Calculated properties

formula	space group	case	method	remark	result
gas-phase reaction TeBr2 + NH3 → TeBr(NH2) + HBr	-	-	r2SCAN-D4//PBE0-D3(BJ)	not checked against measurements	ΔH_rxn at 298 K 56.1 kJ/mol
MoO2I2 adsorbed on the Mo (111) facet	-	-	detailed balance with unit sticking on RPBE//rev-vdW-DF2	the same calculation in rev-vdW-DF2 missed its lab check on binding energies; a bond is so stretched that an adsorbate may be little more than its pieces; some starts fell apart, so it may be short-lived	log10 k_des(200 °C) in s⁻¹ -36.9; log10 k_des(300 °C) in s⁻¹ -27.3; log10 k_des(400 °C) in s⁻¹ -20.6
a free-standing (001) film of 4 cation layers cut from polar orthorhombic (Pca21) HfO2	-	polar axis c, in-plane lattice relaxed, with areas as cut, bare, faces named by its polarization as cut	r2SCAN+rVV10	not checked against measurements; the film left that phase as it relaxed, and what it became depends on the search	layer-averaged cation Bader charge (cation layer 1, numbered from the positive face of the polarisation) 2.59 e; layer-averaged cation Bader charge (cation layer 2, numbered from the positive face of the polarisation) 2.65 e; layer-averaged cation Bader charge (cation layer 3, numbered from the positive face of the polarisation) 2.65 e; layer-averaged cation Bader charge (cation layer 4, numbered from the positive face of the polarisation) 2.59 e
3C-SiC	-	oxygen interstitial, neutral charge state	HSE06 (partly with r2SCAN force constants) + T-matrix and Boltzmann transport	the same calculation in r2SCAN missed its lab check; from a small supercell, whose images affect the defect strongly; rough, as an atom is too loosely held to be harmonic	concentration of defects at which the phonon thermal conductivity at 300 K falls by 10% 6.6e+18 cm⁻³; concentration of defects at which the phonon thermal conductivity at 300 K falls by 50% 9.7e+19 cm⁻³
the gas-phase ligand exchange Ir(acac)(CO)2 + BCl3 → IrCl(CO)2 + BCl2OC(CH3)(CHC(CH3)(O))	-	acac: acetylacetonate	ωB97M-V//ωB97X-D3(BJ)	-	κ_Eckart (highest TS, 100 °C) 1; κ_Eckart (highest TS, 200 °C) 1; κ_Eckart (highest TS, 300 °C) 1; κ_Eckart (highest TS, 400 °C) 1
gas-phase reaction SiF → Si + F	-	-	a collision-limit estimate on r2SCAN-D4//PBE0-D3(BJ)	not checked against measurements	log10 of an upper bound on the high-pressure rate constant in s⁻¹ at 200 °C -49.2; log10 of an upper bound on the high-pressure rate constant in s⁻¹ at 300 °C -37.9; log10 of an upper bound on the high-pressure rate constant in s⁻¹ at 400 °C -30.0
stepped Si(001)-(2×1) with rebonded SB steps, H-terminated except at the reaction site	-	reaction Si2H5* + H* → SiH2* + SiH4(g) (elimination from an adsorbed fragment; the group's SiH3 leaves with the other site's H) at two neighbouring rebonded atoms at a step's foot (Si-Si2H5 and Si-H), 4.73 nm² simulation cell	transition-state theory on RPBE//r2SCAN+rVV10	not checked against measurements	log₁₀ of the first-order rate constant for barrier crossing at 400 °C, in s⁻¹ -7.6; log₁₀ of the first-order rate constant for barrier crossing at 600 °C, in s⁻¹ -3.1; log₁₀ of the first-order rate constant for barrier crossing at 800 °C, in s⁻¹ -0.4; log₁₀ of the first-order rate constant for barrier crossing at 1000 °C, in s⁻¹ 1.5
Ge	Fd-3m	P_Ge at the (111) extrinsic stacking fault, charge state +1	HSE06 on r2SCAN geometries (VASP)	not checked against measurements	ΔE_seg (site adjacent to the fault plane, nearest position, negative = segregation favored) -0.017 eV; segregation energy at the lowest-energy site near the fault (negative = bound) -0.017 eV
gas-phase dissociative ionization e⁻ + ZrCl3(OiPr) → ZrCl3 + OiPr⁺ (rearranged) + 2 e⁻	-	-	B2GP-PLYP-D3(BJ)//ωB97X-D3(BJ)	not checked against measurements	thermodynamic threshold energy at 0 K 10.85 eV
aqueous oxidation of the Si-H bond of Si(OSiH3)3-H (a cluster model of silicon's native oxide) by ClO⁻	-	extra explicit H2O: 3, etchant: 1 mol/L, reaction type: multistep oxidation	LC-ωPBE-D3(BJ)/SMD//B3LYP-D4	this method missed its lab check	Gibbs free energy of the reactant complex relative to the separated reactants at 25 °C 42.7 kJ/mol; ΔG of TS1 for Si-O bond formation at 25 °C with respect to the separate reactants 48.7 kJ/mol; relative Gibbs energy of the intermediate adduct (25 °C, separated reactants taken as zero) 37.9 kJ/mol; Gibbs energy of the second transition state relative to the separated reactants (H-O forms, Si-H breaks and O-Cl breaks, 25 °C) 93.7 kJ/mol; G(product complex) − G(separated reactants) at 25 °C -401.7 kJ/mol
RuCl2(CO) on Ru(0001) with 9.8 preadsorbed O atoms per nm²	-	periodic surface cell of 1.02 square nanometres	rev-vdW-DF2	the layer rearranges into a higher form than its reference, and a lower one may exist	q_ads (Bader) -0.15 e; change in surface work function after adsorption -0.42 eV; maximum harmonic vibrational wavenumber of the adsorbate 1988 1/cm
wz-ZnO with a cation-site Mg concentration of 16.7%	-	(0001) layer biaxially strained by +1%, one Zn40Mg8O48 quasirandom cell, no configurational averaging	PBEsol	not checked against measurements	kt² 11.5 %
the sublimation Ga2(NHtBu)2Cl4(s) → Ga2(NHtBu)2Cl4(g)	-	molecular crystal, space group P21/c, 2 formula units per primitive cell	rev-vdW-DF2	this method missed its lab check on differences between like compounds	zero-point energy change on sublimation -1.7 kJ/mol
the gas-phase reaction SbMe2I → SbMe2 + I	-	-	PBE0-D3(BJ)	-	Sb-I internuclear distance to the outgoing ligand in the undissociated reactant 2.735 angstrom; total Wiberg-Mayer bond index to the leaving ligand 0.91; compliance-based force constant of the bond that breaks 142 N/m; QTAIM charge of the leaving ligand in the reactant -0.42 e; vertical electronic dissociation energy (unrelaxed fragments) 270 kJ/mol
TiBr4 on Si-terminated C54-TiSi2(111)	-	-	rev-vdW-DF2	some starts fell apart, so it may be short-lived	minimum bond length from adsorbed-species titanium to surface silicon 2.52 angstrom; shortest Ti-Ti bond length at the adsorbate/surface interface 3.33 angstrom; minimum bond length from adsorbed-species bromine to surface titanium 2.74 angstrom; longest Ti–Br bond in the adsorbed species 2.61 angstrom
aqueous conversion of [Zr(O2)(OH)2(H2O)2] (roughly trigonal prismatic, singlet, ligand bound by 2 O) to [Zr(HO2)(OH)3(H2O)2] (octahedral, singlet, ligand bound by 1 O, protonated at O)	-	balanced by liquid water; ligand, in any protonation state: peroxide	ωB97M-V/SMD//B3LYP-D4 with no outer waters	not checked against measurements	standard Gibbs energy change (ΔG°, 25 °C) 13.3 kJ/mol